Formula, System, Theory, Remark, Result
surface reaction NiCl(ads) → Ni(ads) + Cl(ads) on Al-terminated Ni₂Al₃(101̄1), -, RPBE//rev-vdW-DF2, -, activation barrier from the adsorbed reactant 0.35 eV
ZrCl* dissociation to Zr* + Cl* on Al-terminated ZrAl₃(110) (D0₂₃ structure), -, RPBE//rev-vdW-DF2, -, activation barrier from the adsorbed reactant 1.34 eV
"loss of one H atom from adsorbed CH₃CHCH to the Ir(100) surface, leaving CH₂CHCH* and H*", -, rev-vdW-DF2, this method missed its lab check, activation barrier from the adsorbed reactant 0.39 eV
reaction Ru(acac)2(CO)₂* → Ru(acac)2(CO)* + CO* on Ru(101̄5) predosed with 8.9 H per nm², "1.69 nm² cell, acac: acetylacetonate", optB88-vdW//rev-vdW-DF2, the same calculation in rev-vdW-DF2 missed its lab check on clean surfaces' barriers, activation barrier from the adsorbed reactant 0.05 eV
reaction Hf(NH2)CpCl3* → Hf(HCl)Cp(NH)Cl2* on Hf/N-terminated HfN(100), -, rev-vdW-DF2, "this method missed its lab check; the path's real top is probably higher; probably too high; only an estimate, as no saddle converged", activation barrier from the adsorbed reactant 2.54 eV
reaction Cu(hfac)(cod)* → Cu(CF3C(O)CC(CF3)O)(cod)* + H* on Al/Cu-terminated η2-CuAl(001) (axes b < c < a), "cod: 1,5-cyclooctadiene, hfac: hexafluoroacetylacetonate", r2SCAN+rVV10//rev-vdW-DF2, "the same calculation in rev-vdW-DF2 missed its lab check; an adsorbed state has a lower form, perhaps behind a barrier; it probably has a faster way to split", activation barrier from the adsorbed reactant 2.48 eV
the reaction CHC(C)NH* → CHC(C)N* + H* on Co/Si-terminated CoSi2(110), -, optB88-vdW//rev-vdW-DF2, the same calculation in rev-vdW-DF2 missed its lab check, activation barrier from the adsorbed reactant 1.03 eV
H transfer from adsorbed CH₃CHC to the Mo/Si-terminated tetragonal MoSi₂(110) surface to give CH₂CHC* and H*, -, r2SCAN+rVV10//rev-vdW-DF2, the same calculation in rev-vdW-DF2 missed its lab check, activation barrier from the adsorbed reactant 0.67 eV
elementary step CHCCH* + * → CHC* + CH* on Rh(100), -, r2SCAN+rVV10//rev-vdW-DF2, the same calculation in rev-vdW-DF2 missed its lab check, activation barrier from the adsorbed reactant 0.86 eV
the reaction SiH2CH3* → CH3* + SiH2* on Ni/Si-terminated NiSi(010) (axes b < a < c), -, rev-vdW-DF2, this method missed its lab check; a bond is so stretched that an adsorbate may be little more than its pieces, activation barrier from the adsorbed reactant 0.82 eV
hydrogen loss from adsorbed CH₃CH(CH₃)O (CH₃CH(CH₃)O* → CH₃C(CH₃)O* + H*) on the Si/Ti-terminated C54-TiSi₂(131) slab with bulk axes a < b < c, -, rev-vdW-DF2, this method missed its lab check, activation barrier from the adsorbed reactant 1.10 eV
SiHCl₃* → SiCl₃* + H* step on Si-terminated Mo₃Si(110) at a N(CH₃)₂ precoverage of 3.7 nm⁻², 1.35 nm² cell, optB88-vdW//rev-vdW-DF2, "the same calculation in rev-vdW-DF2 missed its lab check on clean surfaces' barriers; the layer rearranges into a higher form than its reference, and a lower one may exist; the search may have missed a lower arrangement of the layer", activation barrier from the adsorbed reactant 0.54 eV
the reaction HCHO* → HCO* + H* on Mo(110) precovered with 8.9 Cl per nm², 1.12 nm² cell, RPBE//rev-vdW-DF2, "the layer rearranges into a higher form than its reference, and a lower one may exist; the reactant is unbound in this method, so this means little", activation barrier from the adsorbed reactant 0.71 eV
reaction NiCp(NO)* → Ni(Cp)* + NO* on Si-terminated NiSi2(111) precovered with 7.8 Cl per nm², 1.15 nm² cell, r2SCAN+rVV10//rev-vdW-DF2, "the same calculation in rev-vdW-DF2 missed its lab check on clean surfaces' barriers; an adsorbed state may be short-lived; the surface itself rearranges; the layer rearranges into a higher form than its reference, and a lower one may exist; only an estimate, as no saddle converged", activation barrier from the adsorbed reactant 0.86 eV
dissociation of adsorbed SiCl₄ into SiCl₃* and Cl* on the Ru/Si-terminated (110) surface of CsCl-type RuSi at an extra Si precoverage of 14.4 nm⁻², 0.97 nm² cell, r2SCAN+rVV10//rev-vdW-DF2, the same calculation in rev-vdW-DF2 missed its lab check on clean surfaces' barriers; DFT didn't follow the whole path, activation barrier from the adsorbed reactant 1.11 eV; energy of the transition state relative to the gas-phase reactant 0.66 eV
the reaction Ni(CH2CHCH2)(Cp)* → Ni(CH2CHCH)(Cp)* + H* on Al/Ni-terminated NiAl(110) precovered with 10.7 H per nm², 0.94 nm² cell, rev-vdW-DF2, "this method missed its lab check on clean surfaces' barriers; the barrier may be too high, as the path starts above the reactants' lowest state", "activation barrier from the adsorbed reactant 1.30 eV; energy of the transition state relative to the gas-phase reactant 0.74 eV; energy of the transition state less that on the clean surface, both relative to the gas 0.38 eV"